substitutional Al replacing Hf at the monoclinic HfO2 (110) twin boundary, Hf site at 2.0 Å from the boundary plane, net charge -1, 1 solute/1.15 nm² | r²SCAN (remark: not checked against measurements; no finite-size charge correction) | segregation energy relative to a substitutional site in bulk HfO2 (negative = favorable segregation) -0.12 eV
SiO2(101) (α-cristobalite, 4.9 single silanols/nm²), band of the Si-O stretch of OH bonded to Si (mixed with the bend of OH bonded to Si; the lower in wavenumber of 2 such; one mode per cell) at the reacting site after the step Hf-O-H* + SiH3(NiPr2) → Hf-O-SiH3* + HNiPr2 (earlier: HfCl4 binds at O-H and loses Cl as HCl, then H2O replaces the grafted group's Cl with OH, releasing HCl (three times)), 1.6 nm² surface cell | GGA-PBEsol (remark: not checked against measurements; the product may have lower forms; rough, from few k-points) | per-cell infrared absorption intensity summed over x and y in the surface plane 13 km/mol